Relaxed structures from a DFT study of the reaction In-O-H* + InMe3 → In-O-InMe2* + CH4 (next cycle's ligand exchange; following O-H* + InMe3 → O-InMe2* + CH4 and then O-InMe2* + H2O → O-InMe(OH)* + CH4 and then O-InMe(OH)* + H2O → O-In(OH)2* + CH4; the grafted In is bonded to one O and one OH of the surface) on α-cristobalite SiO2(101) with 4.9 single silanols per nm²

They can include metastable forms, forms that only their symmetry keeps from distorting, and reference structures, such as a clean host or a free molecule. Many lattices were held, and may come from another functional. Learned potentials proposed many of the starting structures, and made any amorphous part.

A slab (3 C, 26 H, 2 In, 66 O and 32 Si atoms), relaxed in r2SCAN+rVV10 with the first 40 atoms held:
129
Lattice="12.8567 0 0 -2.0524 12.6918 0 0 0 27.5" pbc="T T F"
H 7.08 2.814 6
H 3.353 5.987 6
H -0.375 9.16 6
H 8.755 12.333 6
H 1.73 0.184 6.474
H 10.859 3.357 6.474
H 7.132 6.53 6.474
H 3.405 9.703 6.474
O 5.86 1.102 7.332
O 2.133 4.275 7.332
O 11.262 7.448 7.332
O 7.535 10.621 7.332
Si 6.589 2.542 7.355
Si 2.862 5.715 7.355
Si -0.866 8.888 7.355
Si 8.264 12.061 7.355
Si 2.254 0.294 7.843
O 9.266 0.518 7.774
Si 11.383 3.467 7.843
O 5.539 3.691 7.774
Si 7.656 6.64 7.843
O 1.812 6.864 7.774
Si 3.929 9.813 7.843
O 10.942 10.037 7.774
O 0 2.816 7.898
O 9.129 5.989 7.898
O 5.402 9.162 7.898
O 1.675 12.335 7.898
Si 5.232 0.017 8.345
O 2.383 1.84 8.29
Si 1.505 3.19 8.345
O 11.512 5.013 8.29
Si 10.634 6.363 8.345
O 7.785 8.186 8.29
Si 6.907 9.536 8.345
O 4.058 11.358 8.29
O 7.806 2.577 8.414
O 4.078 5.75 8.414
O 0.351 8.923 8.414
O 9.48 12.096 8.414
Si 1.644 8.064 8.848
Si 9.109 1.72 8.855
O 10.409 2.677 8.866
Si 5.378 4.895 8.857
O 6.681 5.851 8.866
O 2.955 9.013 8.868
Si 10.779 11.237 8.853
O -0.773 12.191 8.865
O 1.531 3.845 9.813
O 10.656 7.01 9.821
O 6.978 10.15 9.832
O 5.229 0.613 9.857
O 1.394 7.472 10.328
O 10.561 10.662 10.343
O 8.931 1.158 10.36
O 5.194 4.357 10.371
O 0.102 2.131 11.203
Si 0.854 3.566 11.244
O 9.194 5.336 11.213
O 5.42 8.553 11.233
Si 4.569 0.379 11.314
Si 9.983 6.753 11.259
Si 6.291 9.927 11.263
O 1.716 11.665 11.328
O 5.314 11.177 11.544
O -0.198 4.746 11.577
O 8.96 7.951 11.606
O 3.603 1.616 11.692
Si 9.41 1.375 11.895
Si 5.651 4.569 11.913
Si 1.883 7.654 11.856
Si 11.05 10.851 11.877
O 3.362 7.015 12.013
O -0.355 10.182 12.079
O 10.883 0.775 12.152
O 7.124 3.967 12.167
O 9.498 2.94 12.282
O 5.748 6.139 12.32
Si 4.869 7.487 12.312
O 2.027 9.207 12.263
O -1.659 12.414 12.258
Si 12.445 1.116 12.368
O 2.013 3.61 12.363
Si 8.679 4.326 12.378
O 11.139 6.747 12.39
O 7.392 9.866 12.441
Si 1.172 10.585 12.431
O 5.738 0.342 12.46
Si -0.412 5.86 12.736
O 8.353 0.591 12.84
Si 3.329 2.778 12.803
O 0.868 6.847 12.822
Si 8.757 9.049 12.788
O 9.976 10.109 12.827
Si 5.086 12.219 12.763
O 4.605 3.778 12.853
O -0.156 1.829 13.813
O 8.912 5.041 13.827
O 4.977 8.192 13.803
H 5.096 9.155 13.866
O 1.341 11.151 13.918
O -0.752 5.121 14.147
O 4.824 11.426 14.141
H 0.754 1.789 14.151
O 2.945 2.178 14.246
H 9.825 5.038 14.155
H 8.575 7.364 14.239
O 8.605 8.328 14.227
H -0.435 4.213 14.254
In 2.955 11.889 14.844
H 3.628 1.784 14.857
H 2.088 8.099 15.088
H 6.573 5.555 15.192
H 5.039 4.668 15.322
H 1.994 6.444 15.63
O 4.701 0.963 15.756
C 5.671 5.423 15.793
H 5.509 1.458 15.932
C 2.423 7.417 15.881
In 4.615 7.297 15.985
H 2.413 9.613 16.25
H 5.754 9.895 16.222
O 2.991 10.373 16.445
H 3.872 9.969 16.6
H 5.972 5.06 16.78
H 1.971 7.72 16.833
C 5.673 9.019 16.88
H 6.701 8.683 17.035
H 5.3 9.336 17.86

A slab (3 C, 26 H, 2 In, 66 O and 32 Si atoms), relaxed in r2SCAN+rVV10 with the first 40 atoms held:
129
Lattice="12.8567 0 0 -2.0524 12.6918 0 0 0 27.5" pbc="T T F"
H 7.08 2.814 6
H 3.353 5.987 6
H -0.375 9.16 6
H 8.755 12.333 6
H 1.73 0.184 6.474
H 10.859 3.357 6.474
H 7.132 6.53 6.474
H 3.405 9.703 6.474
O 5.86 1.102 7.332
O 2.133 4.275 7.332
O 11.262 7.448 7.332
O 7.535 10.621 7.332
Si 6.589 2.542 7.355
Si 2.862 5.715 7.355
Si -0.866 8.888 7.355
Si 8.264 12.061 7.355
Si 2.254 0.294 7.843
O 9.266 0.518 7.774
Si 11.383 3.467 7.843
O 5.539 3.691 7.774
Si 7.656 6.64 7.843
O 1.812 6.864 7.774
Si 3.929 9.813 7.843
O 10.942 10.037 7.774
O 0 2.816 7.898
O 9.129 5.989 7.898
O 5.402 9.162 7.898
O 1.675 12.335 7.898
Si 5.232 0.017 8.345
O 2.383 1.84 8.29
Si 1.505 3.19 8.345
O 11.512 5.013 8.29
Si 10.634 6.363 8.345
O 7.785 8.186 8.29
Si 6.907 9.536 8.345
O 4.058 11.358 8.29
O 7.806 2.577 8.414
O 4.078 5.75 8.414
O 0.351 8.923 8.414
O 9.48 12.096 8.414
Si 1.644 8.064 8.848
Si 10.773 11.236 8.847
Si 9.108 1.719 8.856
O 10.41 2.674 8.869
Si 5.379 4.901 8.869
O 6.691 5.841 8.863
O 2.953 9.015 8.867
O -0.775 12.188 8.866
O 1.535 3.811 9.833
O 10.656 6.996 9.827
O 7.03 10.156 9.819
O 5.246 0.616 9.856
O 1.385 7.471 10.326
O 10.506 10.652 10.324
O 8.92 1.154 10.365
O 5.191 4.436 10.412
O 5.519 8.435 11.13
O 0.088 2.126 11.242
O 9.266 5.27 11.242
Si 6.32 9.832 11.219
O 1.666 11.673 11.244
Si 4.562 0.357 11.298
Si 0.876 3.543 11.278
Si 10.003 6.718 11.269
O 5.274 11.052 11.452
O -0.147 4.747 11.621
O 8.95 7.89 11.62
O 3.654 1.618 11.706
Si 1.907 7.679 11.841
Si 11.02 10.82 11.847
Si 9.383 1.321 11.909
Si 5.63 4.65 11.965
O 3.384 7.063 11.988
O -0.384 10.141 11.977
O 10.867 0.757 12.17
O 7.108 4.039 12.198
O 2.022 9.244 12.224
O -1.679 12.379 12.242
Si 1.122 10.592 12.346
O 5.736 0.232 12.441
Si 12.435 1.083 12.384
O 9.4 2.866 12.368
O 2.025 3.551 12.412
Si 8.674 4.31 12.414
O 11.169 6.752 12.389
Si 4.871 7.587 12.373
O 7.408 9.855 12.411
O 5.708 6.187 12.477
Si 5.063 12.107 12.634
Si -0.372 5.887 12.75
O 8.346 0.436 12.811
Si 3.371 2.755 12.837
O 0.899 6.886 12.836
Si 8.751 9.014 12.78
O 9.98 10.063 12.82
O 4.61 3.797 12.887
O 4.919 8.541 13.668
O -0.163 1.749 13.849
H 4.932 10.142 13.826
O 1.228 11.202 13.816
O 8.939 5.039 13.854
O 4.797 11.158 13.992
H 9.865 5.068 14.143
H 0.745 1.694 14.184
O -0.722 5.188 14.182
H 8.561 7.334 14.22
O 8.599 8.299 14.223
O 3.037 2.119 14.279
H -0.325 4.327 14.36
H 6.989 2.293 14.708
H 3.701 1.597 14.792
H 3.834 5.477 14.993
H 2.407 6.523 15.028
In 2.849 11.413 14.97
H 8.58 2.684 15.381
C 7.665 2.116 15.547
H 7.919 1.057 15.608
C 3.318 6.251 15.567
O 4.779 0.579 15.705
In 4.574 7.978 15.734
H 2.118 9.171 15.84
H 5.623 0.983 15.936
O 2.979 9.598 15.942
H 6.121 10.062 16.412
H 7.205 2.453 16.478
H 3.051 5.844 16.543
H 7.112 8.6 16.454
C 6.145 9.019 16.735
H 6.025 8.977 17.818

A slab (3 C, 26 H, 2 In, 66 O and 32 Si atoms), relaxed in r2SCAN+rVV10 with the first 40 atoms held:
129
Lattice="12.8567 0 0 -2.0524 12.6918 0 0 0 27.5" pbc="T T F"
H 7.08 2.814 6
H 3.353 5.987 6
H -0.375 9.16 6
H 8.755 12.333 6
H 1.73 0.184 6.474
H 10.859 3.357 6.474
H 7.132 6.53 6.474
H 3.405 9.703 6.474
O 5.86 1.102 7.332
O 2.133 4.275 7.332
O 11.262 7.448 7.332
O 7.535 10.621 7.332
Si 6.589 2.542 7.355
Si 2.862 5.715 7.355
Si -0.866 8.888 7.355
Si 8.264 12.061 7.355
Si 2.254 0.294 7.843
O 9.266 0.518 7.774
Si 11.383 3.467 7.843
O 5.539 3.691 7.774
Si 7.656 6.64 7.843
O 1.812 6.864 7.774
Si 3.929 9.813 7.843
O 10.942 10.037 7.774
O 0 2.816 7.898
O 9.129 5.989 7.898
O 5.402 9.162 7.898
O 1.675 12.335 7.898
Si 5.232 0.017 8.345
O 2.383 1.84 8.29
Si 1.505 3.19 8.345
O 11.512 5.013 8.29
Si 10.634 6.363 8.345
O 7.785 8.186 8.29
Si 6.907 9.536 8.345
O 4.058 11.358 8.29
O 7.806 2.577 8.414
O 4.078 5.75 8.414
O 0.351 8.923 8.414
O 9.48 12.096 8.414
Si 1.645 8.064 8.848
Si 9.108 1.72 8.856
O 10.409 2.676 8.865
Si 5.378 4.895 8.856
O 6.68 5.851 8.866
O 2.955 9.014 8.868
Si 10.778 11.237 8.853
O -0.773 12.191 8.865
O 1.531 3.846 9.812
O 10.657 7.01 9.821
O 6.975 10.148 9.833
O 5.23 0.615 9.856
O 1.397 7.471 10.328
O 10.561 10.663 10.343
O 8.931 1.159 10.361
O 5.192 4.355 10.369
O 0.101 2.134 11.2
Si 0.854 3.568 11.243
O 9.189 5.342 11.215
O 5.417 8.559 11.245
Si 4.57 0.381 11.313
Si 9.982 6.757 11.259
Si 6.292 9.931 11.267
O 1.719 11.667 11.324
O 5.32 11.185 11.546
O -0.199 4.749 11.573
O 8.962 7.958 11.604
O 3.602 1.617 11.689
Si 9.41 1.38 11.896
Si 5.649 4.567 11.91
Si 1.884 7.655 11.856
Si 11.051 10.854 11.877
O 3.363 7.016 12.018
O -0.353 10.186 12.075
O 10.883 0.778 12.151
O 7.122 3.965 12.164
O 9.501 2.946 12.279
O 5.749 6.139 12.315
Si 4.87 7.486 12.319
O 2.028 9.21 12.259
O -1.658 12.418 12.256
Si 12.444 1.119 12.366
O 2.012 3.613 12.362
Si 8.675 4.329 12.378
O 11.138 6.747 12.39
O 7.396 9.871 12.442
Si 1.174 10.587 12.427
O 5.738 0.344 12.461
Si -0.412 5.86 12.734
O 8.352 0.601 12.843
Si 3.328 2.779 12.801
O 0.866 6.849 12.82
Si 8.76 9.053 12.789
O 9.98 10.112 12.83
Si 5.088 12.224 12.766
O 4.603 3.779 12.851
O -0.156 1.835 13.81
O 8.9 5.044 13.828
O 4.979 8.179 13.815
H 5.114 9.14 13.882
O 1.343 11.153 13.914
H 0.753 1.795 14.15
O -0.75 5.118 14.145
O 4.826 11.432 14.145
O 2.941 2.18 14.243
H -0.438 4.209 14.246
H 9.811 5.042 14.16
H 8.56 7.367 14.236
O 8.611 8.33 14.226
In 2.954 11.894 14.841
H 3.627 1.787 14.853
H 2.047 8.156 15.069
H 6.424 5.456 15.176
H 4.882 4.605 15.415
H 1.908 6.499 15.59
O 4.709 0.975 15.743
C 5.548 5.368 15.823
H 5.518 1.478 15.888
C 2.358 7.458 15.857
In 4.544 7.276 15.992
H 2.419 9.62 16.256
H 5.699 9.861 16.278
O 2.978 10.393 16.457
H 3.86 10.008 16.639
H 5.891 5.048 16.811
H 1.901 7.758 16.808
C 5.623 8.969 16.914
H 6.655 8.64 17.061
H 5.249 9.264 17.902

A slab (3 C, 26 H, 2 In, 66 O and 32 Si atoms), relaxed in r2SCAN+rVV10 with the first 40 atoms held:
129
Lattice="12.8567 0 0 -2.0524 12.6918 0 0 0 27.5" pbc="T T F"
H 7.08 2.814 6
H 3.353 5.987 6
H -0.375 9.16 6
H 8.755 12.333 6
H 1.73 0.184 6.474
H 10.859 3.357 6.474
H 7.132 6.53 6.474
H 3.405 9.703 6.474
O 5.86 1.102 7.332
O 2.133 4.275 7.332
O 11.262 7.448 7.332
O 7.535 10.621 7.332
Si 6.589 2.542 7.355
Si 2.862 5.715 7.355
Si -0.866 8.888 7.355
Si 8.264 12.061 7.355
Si 2.254 0.294 7.843
O 9.266 0.518 7.774
Si 11.383 3.467 7.843
O 5.539 3.691 7.774
Si 7.656 6.64 7.843
O 1.812 6.864 7.774
Si 3.929 9.813 7.843
O 10.942 10.037 7.774
O 0 2.816 7.898
O 9.129 5.989 7.898
O 5.402 9.162 7.898
O 1.675 12.335 7.898
Si 5.232 0.017 8.345
O 2.383 1.84 8.29
Si 1.505 3.19 8.345
O 11.512 5.013 8.29
Si 10.634 6.363 8.345
O 7.785 8.186 8.29
Si 6.907 9.536 8.345
O 4.058 11.358 8.29
O 7.806 2.577 8.414
O 4.078 5.75 8.414
O 0.351 8.923 8.414
O 9.48 12.096 8.414
Si 1.645 8.064 8.847
Si 9.109 1.72 8.856
O 10.409 2.676 8.864
Si 5.378 4.896 8.856
O 6.681 5.85 8.865
O 2.955 9.014 8.868
Si 10.778 11.237 8.853
O -0.773 12.191 8.865
O 1.531 3.842 9.814
O 10.656 7.01 9.822
O 6.983 10.151 9.83
O 5.232 0.609 9.86
O 1.394 7.465 10.324
O 10.557 10.662 10.342
O 8.93 1.16 10.362
O 5.191 4.363 10.371
O 0.094 2.134 11.202
Si 0.851 3.567 11.244
O 9.193 5.338 11.217
O 5.412 8.562 11.225
Si 4.563 0.38 11.315
Si 9.981 6.755 11.259
Si 6.289 9.932 11.258
O 1.699 11.673 11.321
O 5.316 11.188 11.525
O -0.199 4.75 11.573
O 8.959 7.954 11.605
O 3.61 1.626 11.691
Si 9.402 1.378 11.9
Si 5.647 4.581 11.913
Si 1.882 7.656 11.851
Si 11.043 10.852 11.877
O 3.362 7.02 12.015
O -0.363 10.181 12.077
O 10.876 0.778 12.159
O 7.118 3.975 12.164
O 2.024 9.213 12.243
O 9.489 2.943 12.288
O 5.749 6.153 12.318
Si 4.867 7.498 12.311
O -1.665 12.417 12.256
Si 12.439 1.118 12.368
O 2.005 3.607 12.367
Si 8.672 4.33 12.382
O 11.138 6.75 12.389
O 7.386 9.868 12.438
Si 1.165 10.585 12.421
O 5.721 0.323 12.476
Si -0.412 5.863 12.733
O 8.343 0.591 12.839
Si 3.331 2.787 12.804
O 0.867 6.852 12.821
Si 8.751 9.051 12.787
O 9.969 10.113 12.828
Si 5.084 12.211 12.758
O 4.594 3.799 12.851
O -0.156 1.831 13.812
O 8.9 5.053 13.828
O 4.975 8.214 13.797
H 5.077 9.181 13.851
O 1.341 11.143 13.91
H 0.757 1.796 14.141
O -0.746 5.12 14.145
O 4.822 11.389 14.121
O 2.951 2.181 14.246
H -0.44 4.209 14.242
H 9.809 5.045 14.163
H 8.553 7.365 14.234
O 8.602 8.329 14.225
In 2.962 11.884 14.821
H 3.638 1.793 14.856
H 2.075 8.223 15.093
H 6.482 5.53 15.183
H 4.945 4.668 15.384
H 1.952 6.56 15.598
O 4.773 0.994 15.682
C 5.594 5.433 15.812
C 2.398 7.519 15.872
In 4.588 7.337 15.983
H 5.754 9.922 16.245
H 2.477 9.65 16.321
O 3.029 10.436 16.496
H 4.721 0.989 16.642
H 3.924 10.061 16.647
H 5.922 5.1 16.8
H 1.942 7.805 16.829
C 5.682 9.033 16.887
H 6.714 8.695 17.012
H 5.333 9.333 17.882

A slab (3 C, 26 H, 2 In, 66 O and 32 Si atoms), relaxed in r2SCAN+rVV10 with the first 40 atoms held:
129
Lattice="12.8567 0 0 -2.0524 12.6918 0 0 0 27.5" pbc="T T F"
H 7.08 2.814 6
H 3.353 5.987 6
H -0.375 9.16 6
H 8.755 12.333 6
H 1.73 0.184 6.474
H 10.859 3.357 6.474
H 7.132 6.53 6.474
H 3.405 9.703 6.474
O 5.86 1.102 7.332
O 2.133 4.275 7.332
O 11.262 7.448 7.332
O 7.535 10.621 7.332
Si 6.589 2.542 7.355
Si 2.862 5.715 7.355
Si -0.866 8.888 7.355
Si 8.264 12.061 7.355
Si 2.254 0.294 7.843
O 9.266 0.518 7.774
Si 11.383 3.467 7.843
O 5.539 3.691 7.774
Si 7.656 6.64 7.843
O 1.812 6.864 7.774
Si 3.929 9.813 7.843
O 10.942 10.037 7.774
O 0 2.816 7.898
O 9.129 5.989 7.898
O 5.402 9.162 7.898
O 1.675 12.335 7.898
Si 5.232 0.017 8.345
O 2.383 1.84 8.29
Si 1.505 3.19 8.345
O 11.512 5.013 8.29
Si 10.634 6.363 8.345
O 7.785 8.186 8.29
Si 6.907 9.536 8.345
O 4.058 11.358 8.29
O 7.806 2.577 8.414
O 4.078 5.75 8.414
O 0.351 8.923 8.414
O 9.48 12.096 8.414
Si 1.647 8.065 8.844
Si 9.108 1.721 8.857
O 10.409 2.676 8.866
Si 5.374 4.895 8.851
O 6.682 5.845 8.868
O 2.956 9.015 8.868
Si 10.778 11.237 8.853
O -0.773 12.191 8.865
O 1.529 3.844 9.814
O 10.672 6.979 9.837
O 6.989 10.151 9.831
O 5.244 0.617 9.855
O 1.408 7.469 10.321
O 10.559 10.662 10.343
O 8.926 1.174 10.369
O 5.144 4.348 10.355
O 0.12 2.123 11.205
O 5.485 8.513 11.233
Si 4.588 0.367 11.31
Si 0.87 3.56 11.253
O 9.221 5.324 11.268
Si 10.036 6.729 11.294
Si 6.326 9.904 11.27
O 1.733 11.656 11.303
O -0.179 4.734 11.607
O 9.018 7.937 11.63
O 5.324 11.132 11.565
O 3.619 1.595 11.701
Si 1.92 7.658 11.838
Si 9.411 1.36 11.907
Si 5.643 4.527 11.882
Si 11.07 10.844 11.871
O 7.112 3.88 12.042
O 3.398 7.01 11.981
O -0.333 10.172 12.045
O 10.892 0.767 12.132
O 2.071 9.214 12.238
O 5.772 6.09 12.313
Si 4.909 7.45 12.301
O -1.643 12.408 12.257
Si 12.453 1.106 12.363
O 9.476 2.915 12.352
O 2.039 3.593 12.36
Si 8.639 4.294 12.365
O 11.185 6.71 12.428
O 7.435 9.859 12.44
Si 1.192 10.575 12.404
O 5.754 0.311 12.459
O 8.369 0.551 12.846
Si 3.343 2.755 12.812
Si -0.343 5.848 12.78
O 0.909 6.874 12.815
Si 8.795 9.04 12.8
O 10.014 10.101 12.84
Si 5.096 12.184 12.773
O 4.626 3.748 12.862
O -0.178 1.816 13.813
O 8.783 5.079 13.791
O 5.006 8.147 13.798
H 5.14 9.109 13.861
O 1.34 11.139 13.894
H 0.729 1.81 14.158
H -0.534 4.179 14.243
O -0.469 5.142 14.228
O 8.605 8.322 14.236
O 4.831 11.404 14.159
O 2.957 2.159 14.255
H 8.767 7.371 14.264
H 8.52 4.619 14.594
In 2.951 11.843 14.842
H 3.635 1.754 14.861
H 6.48 5.588 14.974
H 2.085 8.043 15.078
H 5.101 4.578 15.461
H 1.992 6.385 15.601
O 4.708 0.916 15.764
C 5.737 5.415 15.757
H 5.522 1.399 15.939
C 2.422 7.353 15.864
In 4.608 7.253 15.976
H 2.414 9.543 16.23
H 5.708 9.86 16.261
O 2.967 10.319 16.438
H 3.852 9.94 16.625
H 6.253 5.171 16.689
H 1.971 7.645 16.821
C 5.646 8.97 16.902
H 6.683 8.661 17.052
H 5.263 9.263 17.886

A slab (17 H, 1 In, 66 O and 32 Si atoms), relaxed in r2SCAN+rVV10 with the first 40 atoms held:
116
Lattice="12.8567 0 0 -2.0524 12.6918 0 0 0 27.5" pbc="T T F"
H 7.08 2.814 6
H 3.353 5.987 6
H -0.375 9.16 6
H 8.755 12.333 6
H 1.73 0.184 6.474
H 10.859 3.357 6.474
H 7.132 6.53 6.474
H 3.405 9.703 6.474
O 5.86 1.102 7.332
O 2.133 4.275 7.332
O 11.262 7.448 7.332
O 7.535 10.621 7.332
Si 6.589 2.542 7.355
Si 2.862 5.715 7.355
Si -0.866 8.888 7.355
Si 8.264 12.061 7.355
Si 2.254 0.294 7.843
O 9.266 0.518 7.774
Si 11.383 3.467 7.843
O 5.539 3.691 7.774
Si 7.656 6.64 7.843
O 1.812 6.864 7.774
Si 3.929 9.813 7.843
O 10.942 10.037 7.774
O 0 2.816 7.898
O 9.129 5.989 7.898
O 5.402 9.162 7.898
O 1.675 12.335 7.898
Si 5.232 0.017 8.345
O 2.383 1.84 8.29
Si 1.505 3.19 8.345
O 11.512 5.013 8.29
Si 10.634 6.363 8.345
O 7.785 8.186 8.29
Si 6.907 9.536 8.345
O 4.058 11.358 8.29
O 7.806 2.577 8.414
O 4.078 5.75 8.414
O 0.351 8.923 8.414
O 9.48 12.096 8.414
Si 9.11 1.722 8.85
Si 1.649 8.065 8.849
O 10.409 2.68 8.863
Si 5.378 4.893 8.855
O 6.68 5.85 8.866
O 2.955 9.017 8.869
Si 10.774 11.236 8.852
O -0.773 12.186 8.867
O 5.243 0.634 9.846
O 1.54 3.836 9.82
O 10.675 7.02 9.816
O 6.929 10.151 9.834
O 1.442 7.471 10.34
O 10.513 10.662 10.338
O 8.95 1.153 10.351
O 5.191 4.331 10.36
O 0.137 2.129 11.233
O 9.187 5.361 11.191
Si 9.99 6.766 11.247
Si 4.578 0.386 11.297
Si 0.89 3.563 11.266
O 5.443 8.559 11.318
Si 6.272 9.957 11.289
O 1.728 11.668 11.261
O -0.154 4.754 11.599
O 8.975 7.969 11.587
O 5.31 11.21 11.592
O 3.596 1.61 11.678
Si 9.441 1.4 11.876
Si 5.673 4.54 11.894
Si 1.906 7.677 11.873
Si 11.043 10.83 11.858
O -0.354 10.159 11.973
O 10.902 0.777 12.148
O 7.152 3.941 12.132
O 3.379 7.061 12.125
O 9.561 2.972 12.23
Si 8.699 4.329 12.348
O 5.778 6.113 12.275
O 2.032 9.236 12.268
O -1.656 12.388 12.256
Si 12.465 1.1 12.38
O 2.051 3.611 12.385
O 11.143 6.747 12.383
Si 4.911 7.467 12.388
O 7.435 9.946 12.41
Si 1.15 10.607 12.361
O 5.728 0.356 12.453
Si -0.397 5.877 12.739
O 8.361 0.671 12.824
Si 3.361 2.756 12.813
O 0.868 6.887 12.837
Si 8.746 9.068 12.758
Si 5.102 12.29 12.789
O 4.644 3.751 12.857
O 10.02 10.059 12.85
O -0.133 1.786 13.836
O 8.931 5.036 13.803
O 1.254 11.207 13.836
O 5.034 8.102 13.905
H 9.837 4.985 14.143
H 0.778 1.741 14.168
O -0.747 5.158 14.16
H 8.688 7.397 14.249
H 5.938 8.295 14.199
O 8.398 8.314 14.159
O 4.896 11.598 14.217
O 2.978 2.141 14.251
H -0.381 4.278 14.309
H 3.579 1.621 14.842
In 2.959 11.678 14.788
H 3.889 9.088 14.874
H 2.361 9.07 15.172
O 3.177 9.534 15.402
O 4.478 0.595 15.877
H 5.227 1.036 16.29

A slab (2 C, 22 H, 2 In, 66 O and 32 Si atoms), relaxed in r2SCAN+rVV10 with the first 40 atoms held:
124
Lattice="12.8567 0 0 -2.0524 12.6918 0 0 0 27.5" pbc="T T F"
H 7.08 2.814 6
H 3.353 5.987 6
H -0.375 9.16 6
H 8.755 12.333 6
H 1.73 0.184 6.474
H 10.859 3.357 6.474
H 7.132 6.53 6.474
H 3.405 9.703 6.474
O 5.86 1.102 7.332
O 2.133 4.275 7.332
O 11.262 7.448 7.332
O 7.535 10.621 7.332
Si 6.589 2.542 7.355
Si 2.862 5.715 7.355
Si -0.866 8.888 7.355
Si 8.264 12.061 7.355
Si 2.254 0.294 7.843
O 9.266 0.518 7.774
Si 11.383 3.467 7.843
O 5.539 3.691 7.774
Si 7.656 6.64 7.843
O 1.812 6.864 7.774
Si 3.929 9.813 7.843
O 10.942 10.037 7.774
O 0 2.816 7.898
O 9.129 5.989 7.898
O 5.402 9.162 7.898
O 1.675 12.335 7.898
Si 5.232 0.017 8.345
O 2.383 1.84 8.29
Si 1.505 3.19 8.345
O 11.512 5.013 8.29
Si 10.634 6.363 8.345
O 7.785 8.186 8.29
Si 6.907 9.536 8.345
O 4.058 11.358 8.29
O 7.806 2.577 8.414
O 4.078 5.75 8.414
O 0.351 8.923 8.414
O 9.48 12.096 8.414
Si 1.644 8.065 8.846
Si 10.775 11.237 8.849
Si 9.107 1.718 8.86
O 10.408 2.675 8.866
Si 5.378 4.898 8.861
O 6.684 5.848 8.866
O 2.956 9.01 8.869
O -0.774 12.189 8.866
O 5.241 0.627 9.847
O 1.541 3.821 9.828
O 10.663 7.002 9.824
O 7.011 10.151 9.825
O 1.384 7.472 10.326
O 10.52 10.656 10.33
O 8.924 1.157 10.367
O 5.186 4.409 10.395
O 0.104 2.121 11.228
O 9.236 5.295 11.221
O 5.461 8.522 11.196
Si 6.313 9.91 11.245
Si 4.586 0.368 11.304
Si 0.882 3.543 11.27
Si 9.999 6.727 11.262
O 1.708 11.668 11.26
O 5.317 11.145 11.506
O -0.152 4.741 11.608
O 8.959 7.909 11.611
O 3.637 1.615 11.692
Si 1.88 7.679 11.846
Si 9.39 1.34 11.912
Si 5.637 4.602 11.942
Si 11.038 10.828 11.853
O 3.36 7.041 12.001
O -0.361 10.157 11.987
O 10.876 0.763 12.155
O 7.117 4.012 12.177
O 2.031 9.232 12.242
O 9.453 2.901 12.329
Si 4.859 7.524 12.311
O -1.67 12.387 12.252
O 5.754 0.303 12.436
Si 12.44 1.09 12.377
O 2.03 3.564 12.404
Si 8.681 4.313 12.392
O 5.716 6.164 12.416
O 11.157 6.735 12.391
O 7.405 9.847 12.432
Si 1.148 10.603 12.369
Si -0.385 5.867 12.747
Si 5.07 12.159 12.749
O 8.353 0.52 12.849
Si 3.363 2.743 12.831
O 0.88 6.878 12.837
Si 8.762 9.02 12.782
O 9.991 10.067 12.821
O 4.608 3.788 12.88
H 5.028 9.336 13.728
O -0.16 1.777 13.834
O 8.921 5.046 13.835
O 4.914 8.357 13.75
O 1.264 11.2 13.838
O 4.819 11.276 14.075
H 0.747 1.715 14.174
H 9.833 5.03 14.161
O -0.715 5.152 14.175
H 8.613 7.326 14.212
O 8.599 8.292 14.219
O 3.019 2.12 14.273
H -0.371 4.259 14.305
H 3.664 1.586 14.808
H 3.474 5.689 14.763
In 2.944 11.487 14.922
H 2.066 6.562 15.39
C 3.086 6.246 15.619
O 4.675 0.606 15.762
H 1.987 9.303 15.76
O 2.881 9.633 15.918
In 4.32 7.955 15.957
H 5.48 1.047 16.051
H 6.916 8.522 16.422
H 3.07 5.585 16.486
H 5.947 10.002 16.483
C 5.993 8.959 16.803
H 5.986 8.912 17.893
